DFT results

monoclinic Cu$_4$Ag$_4$PO$_5$ in C2, closely spaced dopants
functional: SevenNet-l3i5 (machine-learned potential)
interaction energy of the pair (negative for attraction): -1.591 eV

orthorhombic ScY$_7$Si$_8$ in Pmm2, middle pair
functional: SevenNet-l3i5 (machine-learned potential)
interaction energy of the pair (negative for attraction): -0.021 eV

monoclinic PbMg$_5$Ge$_6$O$_{18}$ in C2/c, dopants far apart
functional: r2SCAN meta-GGA
interaction energy of the pair (negative for attraction): -0.420 eV

monoclinic Al$_4$BaSeS$_6$ in Pm, closely spaced dopants
functional: GGA-PBEsol
interaction energy of the pair (negative for attraction): 0.003 eV